Cu$_3$Ni (No. 221), Co as a dilute alloying solute by r2SCAN (remark: it replaces Cu) => E$_{sol}$ at the solubility limit 0.38 eV, volume change ΔV 0.3 Å³ per solute atom, impurity moment μ$_{imp}$ 2.1 μ_B
Nb$_3$Si$_2$ (No. 127), dilute B$_{\mathrm{Si}}$ by r2SCAN => E$_{sol}$ at the solubility limit 1.04 eV, volume change ΔV -7.4 Å³ per solute atom
ordered NiGe$_{0.25}$Si$_{0.75}$ (No. 11), Ga as a dilute alloying solute by r2SCAN (remark: it replaces Ge) => E$_{sol}$ at the solubility limit -0.03 eV, volume change ΔV -0.7 Å³ per solute atom
PdCo (No. 63), Al as a dilute alloying solute by r2SCAN (remark: it replaces Co) => E$_{sol}$ at the solubility limit 0.91 eV, volume change ΔV 2.4 Å³ per solute atom
Cu3Au-type Mn$_3$Ge, dilute C$_{\mathrm{Ge}}$ by r2SCAN => E$_{sol}$ at the solubility limit 2.96 eV, volume change ΔV -2.5 Å³ per solute atom, impurity moment μ$_{imp}$ 0.3 μ_B
tetragonal yttrium dicarbide (No. 139), dilute Ta$_{\mathrm{Y}}$ by r2SCAN => E$_{sol}$ at the solubility limit 3.29 eV, volume change ΔV -10.5 Å³ per solute atom, impurity moment μ$_{imp}$ 0.2 μ_B
Y3Ag2Al7 (R-3m), dilute Nb solute by r2SCAN (remark: it replaces Y) => E$_{sol}$ at the solubility limit 0.96 eV, volume change ΔV -15.3 Å³ per solute atom
V$_3$TiN$_4$ (No. 221), Si as a dilute alloying solute by r2SCAN (remark: it replaces V) => E$_{sol}$ at the solubility limit 1.32 eV, volume change ΔV -1.9 Å³ per solute atom
IrLaSi (No. 198), V as a dilute alloying solute by r2SCAN (remark: it replaces Si) => E$_{sol}$ at the solubility limit 1.28 eV, volume change ΔV 4.6 Å³ per solute atom, impurity moment μ$_{imp}$ 0.9 μ_B
Sc$_4$SeS$_2$ (No. 166), dilute O$_{\mathrm{S}}$ by r2SCAN => E$_{sol}$ at the solubility limit 1.02 eV, volume change ΔV -13.6 Å³ per solute atom
NaLuPd6O8 (Pm-3), dilute Cu solute by r2SCAN (remark: it replaces Pd) => E$_{sol}$ at the solubility limit 0.00 eV, volume change ΔV -3.8 Å³ per solute atom, impurity moment μ$_{imp}$ 0.4 μ_B
Zn$_2$Ca (No. 194), Al as a dilute alloying solute by r2SCAN (remark: it replaces Zn) => E$_{sol}$ at the solubility limit 0.01 eV, volume change ΔV 2.6 Å³ per solute atom
ε-diiron nitride, dilute O$_{\mathrm{N}}$ by r2SCAN => E$_{sol}$ at the solubility limit 1.23 eV, volume change ΔV 3.9 Å³ per solute atom, impurity moment μ$_{imp}$ 0.1 μ_B
Mg2Pt (I4/mcm), dilute Si solute by r2SCAN (remark: it replaces Mg) => E$_{sol}$ at the solubility limit 0.87 eV, volume change ΔV -5.6 Å³ per solute atom
W2C (Pbcn), dilute Te solute by r2SCAN (remark: it replaces W) => E$_{sol}$ at the solubility limit 5.77 eV, volume change ΔV 9.0 Å³ per solute atom
orthorhombic nickel germanide, Sb as a dilute alloying solute by r2SCAN (remark: it replaces Ge) => E$_{sol}$ at the solubility limit 0.61 eV, volume change ΔV 7.6 Å³ per solute atom
B2 NiAl (Pm-3m), dilute Zr solute by r2SCAN (remark: it replaces Al) => E$_{sol}$ at the solubility limit 0.97 eV, volume change ΔV 10.7 Å³ per solute atom
Mo$_2$C (dimolybdenum carbide) (No. 162), dilute Ti$_{\mathrm{Mo}}$ by r2SCAN => E$_{sol}$ at the solubility limit 0.32 eV, volume change ΔV 0.0 Å³ per solute atom
B1 tantalum carbide, Al as a dilute alloying solute by r2SCAN (remark: it replaces Ta) => E$_{sol}$ at the solubility limit 0.48 eV, volume change ΔV -2.8 Å³ per solute atom
Ru$_2$Y$_5$ (No. 15), Cu as a dilute alloying solute by r2SCAN (remark: it replaces Ru) => E$_{sol}$ at the solubility limit 0.21 eV, volume change ΔV 2.2 Å³ per solute atom
trigonal V$_6$C$_5$, Si as a dilute alloying solute by r2SCAN (remark: it replaces V) => E$_{sol}$ at the solubility limit 2.96 eV, volume change ΔV -1.0 Å³ per solute atom
Hf$_4$ScN$_5$ (No. 87), Nb as a dilute alloying solute by r2SCAN (remark: it replaces Hf) => E$_{sol}$ at the solubility limit 0.39 eV, volume change ΔV -1.6 Å³ per solute atom
Heusler FeCo$_2$Ge (No. 225), dilute B$_{\mathrm{Ge}}$ by r2SCAN => E$_{sol}$ at the solubility limit 1.54 eV, volume change ΔV -8.8 Å³ per solute atom
Mo$_5$Ge$_3$ (No. 140), Ga as a dilute alloying solute by r2SCAN (remark: it replaces Ge) => E$_{sol}$ at the solubility limit -0.25 eV, volume change ΔV 0.0 Å³ per solute atom
rock-salt VN (Fm-3m), dilute B solute on N's site by r2SCAN => E$_{sol}$ at the solubility limit 1.59 eV, volume change ΔV 0.7 Å³ per solute atom
Ta$_3$S$_2$ (No. 39), dilute O$_{\mathrm{S}}$ by r2SCAN => E$_{sol}$ at the solubility limit 0.48 eV, volume change ΔV -3.9 Å³ per solute atom
ZrTe (P-6m2), dilute Al solute by r2SCAN (remark: it replaces Te) => E$_{sol}$ at the solubility limit 1.82 eV, volume change ΔV -2.4 Å³ per solute atom
ordered InSb$_{0.25}$As$_{0.75}$ (No. 215), V as a dilute alloying solute by r²SCAN+rVV10 (remark: it replaces In) => E$_{sol}$ at the solubility limit 1.32 eV, volume change ΔV -12.1 Å³ per solute atom, impurity moment μ$_{imp}$ 1.9 μ_B
Ta2Ni21B6 (Fm-3m), dilute Si solute by r2SCAN (remark: it replaces Ta) => E$_{sol}$ at the solubility limit 0.08 eV, volume change ΔV -4.1 Å³ per solute atom
tetragonal Fe2B (I4/mcm), dilute Se solute by r2SCAN (remark: it replaces B) => E$_{sol}$ at the solubility limit 3.50 eV, volume change ΔV 11.3 Å³ per solute atom
GaAu$_3$Ca (No. 205), Ge as a dilute alloying solute by r2SCAN (remark: it replaces Ga) => E$_{sol}$ at the solubility limit 0.08 eV, volume change ΔV -0.5 Å³ per solute atom
A15 Mo3Ge (Pm-3n), dilute B solute on Ge's site by r2SCAN => E$_{sol}$ at the solubility limit 1.73 eV, volume change ΔV -6.7 Å³ per solute atom